First-principles data

| formula | symmetry | functional | theoretical E_g [eV] |
|---|---|---|---|
| Sb2Se2Te | R-3m | HSE06+D3(BJ) | 0.5 |
| monoclinic Ba2LaNbO6 | No. 12 | hybrid DFT (HSE06) | 4.6 |